Simulation summary

Ca4OCl6 (P6_3mc) by r2SCAN (remark: signs depend on the cell's orientation) => second-harmonic coefficient (d31) 0.15 pm/V, second-harmonic coefficient (d33) -0.14 pm/V
Er3CuSiS7 (P63) by r2SCAN (remark: signs depend on the cell's orientation) => second-harmonic coefficient (d33) 6.92 pm/V, second-harmonic coefficient (d31) 0.42 pm/V